DFT results

Task: estimate the r2SCAN+D3(BJ) result for VTi2Pt2S10 (P-3m1, trigonal).
Answer: N(E) within ~0.4 eV of EF 0.242 states/eV per atom, electron spin polarization in an energy window around EF 50.52 % and max. atomic spin moment ms 1.279 μB

Q: What does rMS-RPBEl give for IrMn (P4/mmm, tetragonal)?
A: The N(E) within ~0.4 eV of EF is 0.981 states/eV per atom and the max. atomic spin moment ms is 2.735 μB.

Task: estimate the optB88-vdW result for Ag3AuSb4Te4 (P-1) (P-1 order with 50% unlike pairs).
Answer: N(E) within ~0.4 eV of EF 0.297 states/eV per atom

Task: estimate the LDA result for Zr2CrTi2Mn (Cmcm, orthorhombic).
Answer: N(E) within ~0.4 eV of EF 1.115 states/eV per atom

Task: estimate the PBEsol result for SrScS2 (Imma, orthorhombic) (C2/m order).
Answer: N(E) within ~0.4 eV of EF 0.412 states/eV per atom, GH 48.05 GPa, Young's modulus (Voigt–Reuss–Hill average) 118.9 GPa, Γ-point frequency of the computational cell's topmost phonon branch 330.1 cm^-1, energy difference ΔE with respect to the R-3m ordered configuration 76.96 meV/atom and ν_VRH 0.237

Q: What does LDA give for PdCu15 (P-6m2)?
A: The N(E) within ~0.4 eV of EF is 0.344 states/eV per atom.

Q: What does SG4 give for Ag8In3Sb (R3m, rhombohedral) (remark: doubtful: the k-mesh, or the interpolation on it, may be too coarse)?
A: The N(E) within ~0.4 eV of EF is 0.271 states/eV per atom.

Q: What does optB88-vdW give for Cu5O8 (F-43m)?
A: The N(E) within ~0.4 eV of EF is 0.762 states/eV per atom, the electron spin polarization in an energy window around EF is 44.00 % and the max. atomic spin moment ms is 0.505 μB.